Simulation summary

At the PBEsol level, Al2SSe2 (Imm2) shows a theoretical VBM–CBM gap of 2.08 eV. According to LDA, Ag2Te (P63/mmc) (remark: without LO-TO splitting) has a maximum zone-center phonon frequency (no LO-TO splitting) of 123 cm-1. At the rVV10 level, Hf2SnSe6 (P-3m1, No. 164) (remark: without LO-TO splitting) shows a maximum zone-center phonon frequency (no LO-TO splitting) of 244 cm-1. At the HSE06 level, LaAuS2 (Pmma) (remark: without LO-TO splitting) shows a maximum zone-center phonon frequency (no LO-TO splitting) of 345 cm-1. At the BEEF-vdW level, La4AsPBr4 (C2/m) shows an enthalpy of formation of -1.95 eV/atom. At the CHGNet 0.3.0 (machine-learned potential) level, Mn2CoAl (F-43m, No. 216) (applied [110]–[001] shear of +1.5%) (remark: without LO-TO splitting) shows a maximum zone-center phonon frequency (no LO-TO splitting) of 305 cm-1. At the vdW-DF3-opt2 level, Sc2InGaN4 (C2/m, No. 12) shows a volume of 11.3 Å³ per atom. According to PET-OMAD-S (machine-learned potential), V3TaRu2 (P4/mmm, No. 123) has a lowest zone-center optical phonon frequency (negative if imaginary) of 102.6 cm-1. According to PBEsol, Hf5AlC2 (P-6m2) has a volume of 16.8 Å³ per atom. At the r²SCAN level, MgLaAg2Zn2 (P-3m1, No. 164) shows a lowest zone-center optical phonon frequency (negative if imaginary) of 53.13 cm-1. According to PBEsol, TaV2MoO6 (R3, No. 146) (remark: doubtful: it relaxed to a cell whose proportions differ from the given one's by over 8%) has a lowest zone-center optical phonon frequency (negative if imaginary) of 143.3 cm-1. At the LDA level, CaPdGa2Ge (I4mm, No. 107) shows a volume of 18.3 Å³ per atom. At the WC level, CsIn2ClBr2 (I4/mmm, No. 139) shows a theoretical direct gap Eg,dir of 2.005 eV. At the PBEsol level, Mg3S2Se (Cc, No. 9) shows a volume of 23.7 Å³ per atom. At the HSE06 level, BaSrSe2O6 (R-3, No. 148) shows a theoretical VBM–CBM gap of 5.72 eV. According to r²SCAN, InAl3P2Sb2 (R3m, No. 160) (+0.5% isotropic strain within the (0001) plane) has a lowest zone-center optical phonon frequency (negative if imaginary) of 45.14 cm-1.